Calculated properties

| Crystal | Symmetry | System | Method | Remark | Result | experiment |
|---|---|---|---|---|---|---|
| alpha-germanium telluride | - | +3% biaxial strain in the (0001) plane | PBEsol | - | elastic strain energy 13.63 meV/atom; mean in-plane stress σ∥ (positive = tensile) 2.735 GPa | - |
| tetragonal CaEuTi2O6 | I-42m, tetragonal | - | AM05+U | - | net spin moment 0.70 μ_B/atom | - |
| SrCa2CO | P3m1 | - | PBEsol | - | formation energy -0.83 eV/atom | - |
| monoclinic PdNi7Ge7Si | Pm, monoclinic | +1.6% biaxial strain in the (001) plane | PBE | - | lattice parameter a 5.469 Å; b lattice parameter 3.564 Å; unit-cell parameter c 11.59 Å; ρ 7.745 g cm⁻³; mean distance to the closest neighbouring atom 2.374 Å; distance from nickel to the closest atom in its first coordination shell 2.302 Å | - |
| wurtzite mercury telluride | - | on the lattice of CdTe | Stillinger-Weber (force field) | - | Voigt–Reuss–Hill shear modulus 14.42 GPa; VRH Young's modulus 38.73 GPa; elastic constant C11 61.52 GPa; elastic constant C12 32.54 GPa; elastic constant C13 29.51 GPa; elastic constant C33 64.55 GPa | unstrained HgTe (F-43m): shear modulus = 14.6 GPa (290 K, Hill average from single-crystal stiffnesses), Young's modulus = 39.4 GPa (290 K, Hill average from single-crystal stiffnesses) |
| tetragonal thallium indium ditelluride | I4/mcm, tetragonal | +3% shear strain between [100] and [001] | PBEsol | - | me* 0.17 m0 | - |
| monoclinic In2GeSiO7 | Cm, monoclinic | - | PBEsol | - | calculated bandgap 2.17 eV | - |
| rhombohedral MgHgTe2 | R3m, rhombohedral | - | PBE0@PBE | - | calculated minimum vertical band gap 1.558 eV | - |
| trigonal MnFe2 | P-3m1, trigonal | - | MEAM (force field) | - | elastic constant C44 31.50 GPa; Voigt-Reuss-Hill Poisson ratio ν_VRH 0.382; polycrystalline longitudinal sound velocity 5.277 km s⁻¹; isotropic aggregate VS 2.308 km s⁻¹; Debye temperature (elastic) 339.2 K | - |
| hexagonal CoRu | P63/mmc, hexagonal | - | PBEsol | without LO-TO splitting | top zone-centre optical mode 258 cm⁻¹ | - |
| trigonal PdAu2Sn | P3m1, trigonal | at 8 GPa | PBE | - | atomic volume 18.1 A^3/atom | - |
| tetragonal ScAlN2 | P4/mmm, tetragonal | - | SCAN | - | calculated bandgap 1.12 eV | - |
| BaScInSi2 | Cmmm | +2.4% biaxial strain in the (001) plane | LDA | - | DOS within ~0.2 eV of EF 0.499 states/eV per atom | - |
| monoclinic PdRuNi2Ge2Si2 | Pm, monoclinic | at 20 GPa | PBE | - | DOS within ~0.4 eV of EF 0.238 states/eV per atom | - |
| trigonal YAl3N4 | P3m1, trigonal | on the lattice of InAl3N4 | PBEsol | - | mean distance to the closest neighbouring atom 1.908 Å; mean Y-site bond distance (CN = 4) 2.144 Å | - |
| In7NP3As3 | Imm2 | +1.5% biaxial strain in the (001) plane, other dimensions held | PBEsol | - | elastic strain energy 4.814 meV/atom; mean in-plane stress σ∥ (positive = tensile) 2.102 GPa | - |